PBE0-1/3 gives a neutral S interstitial in FeIn2S4 (I-42m) (35-atom cell) a net spin moment of the cell of 20 μB and a largest spin moment on one atom of 3.571 μB.
r2SCAN meta-GGA gives the (001) surface of Ag8Al3 (C2/m) (10.1 Å film) a work function of 4.19 eV.
optB88-vdW predicts that Hf5ZrRu6 (Cmmm, No. 65) has a density of states within about 0.4 eV of the Fermi level of 0.327 states/eV per atom.
vdW-DF-cx gives the (001) facet of LiO2 (lithium superoxide) (Pbca, No. 61) (3.7 Å film) (remark: doubtful: it includes the strain energy of another functional's geometry) a surface energy of 0.46 J/m².
r2SCAN meta-GGA gives a neutral Sc vacancy in Li2ScMnSe4 (P2/m) (32-atom cell, from the pure elements) a formation energy of 7.17 eV.
PET-OMat-S (machine-learned potential) gives Sc2ZnAl2 (P4/mbm) a lowest optical phonon at the zone centre (negative if imaginary) of 46.23 cm⁻¹.
HSE06 hybrid DFT predicts that the (11-20) surface of HgZn4SeTe4 (R3m) (4.3 Å film) has an ionization potential of 5.92 eV.
SevenNet-0 (machine-learned potential) gives BaNiCu2 (R3m) an elastic constant C44 of 9.82 GPa and a Poisson's ratio (Hill average) of 0.303.
HSE06 hybrid DFT predicts that Ba3Mg2As4 (C2/m) has a theoretical smallest direct gap of 0.289 eV.
DFT-LDA gives HfZrTaTeSe5 (Cm) (remark: doubtful: it includes the strain energy of another functional's geometry) an energy of mixing from HfZrTaTe6 and HfZrTaSe6 in the Cm structure of 11.16 meV/atom.
r2SCAN meta-GGA gives the (010) facet of CsRbAuP (Ama2, No. 40) (11.4 Å film) a mean distance to the nearest neighbour of 2.856 Å, a distance between the film's outermost nuclei of 12.38 Å and a shortest distance between two atoms of 2.346 Å.
DFT-LDA predicts that MgAg2GeSe4 (C2, No. 5) has a hole mass (harmonic mean over directions) of 0.195 m_e.
MACE-MPA-0 (machine-learned potential) gives WMoIrAg (Pmm2) a volume of 15.7 Å³ per atom.
HSE06 hybrid DFT predicts that a neutral Se vacancy (site 6 of 6) in Cd7Se6Te (R3m, No. 160) (42-atom cell) has a theoretical widest gap near the Fermi level of 0.862 eV and a theoretical gap between filled and empty levels of 0.862 eV.
r2SCAN meta-GGA predicts that Ga5AlN5As (P3, No. 143) has an onset of strong absorption (10 per μm) of 3.628 eV, a reflectance at 589 nm of 21.22 %, a refractive index at 589 nm of 2.704, an extinction coefficient at 589 nm of 0.098, a refractive index at 193 nm of 2.529 and an extinction coefficient at 193 nm of 1.714.
rVV10 gives a sheet of RhSbS3 (P21/m) (1 layer) an ionization potential of 5.36 eV.
r2SCAN meta-GGA gives Al on the Sn site in La5Sn2O12 (C2/m, No. 12) (1 in 4) (remark: doubtful) a substitution energy of -1.14 eV.
rVV10 predicts that Mg2MnI6 (P-31m) has a shear modulus (Hill average) of 10.44 GPa, a Young's modulus (Hill average) of 26.78 GPa, an elastic constant C11 of 47.57 GPa, an elastic constant C12 of 16.22 GPa, an elastic constant C13 of 9.54 GPa and an elastic constant C33 of 27.42 GPa.
TM predicts that P on the N site (next to 2 In and 4 Sc) in YSc2In3N6 (Pmmm, No. 47) (1 in 12) (remark: doubtful: it includes the strain energy of another functional's geometry) has a substitution energy of 2.09 eV.
r2SCAN meta-GGA gives Ba on the Y site in perovskite YGaO3 (Pnma, No. 62) (1 in 8) a substitution energy of 5.54 eV.
DFT (PBEsol) predicts that Mg on the Ti site in L12 TiPt3 (1 in 8) (remark: doubtful) has a substitution energy of 0.12 eV.
DFT (PBEsol) gives the (001) facet of Bi3GaO6 (P21/c, No. 14) (4.1 Å film) (remark: doubtful: the cell's symmetry or starting geometry may have kept it from a lower structure) an electron affinity of 3.15 eV.
HSE06 hybrid DFT gives F substituting for O (site 2 of 2) in a sheet of CoSb2O3Br2 (1 in 12) (remark: not the ground state) a theoretical widest gap near the Fermi level of 2.571 eV, a theoretical gap between filled and empty levels of 0.691 eV, a net spin moment of the cell of 11 μB and a largest spin moment on one atom of 2.625 μB.
r2SCAN+SOC gives the (100) facet of Pd3Au (I4/mmm, No. 139) (7.9 Å film) (remark: doubtful: it includes the strain energy of another functional's geometry) a surface energy of 1.64 J/m².